First-principles data

compound & space group & functional & energy released on reaction with solid S (RPA) [eV per S atom] \\
\hline
cubic Cu$_7$Si & Fm$\bar{3}$m & the RPA on a reaction (on r²SCAN's orbitals) & 1.05 \\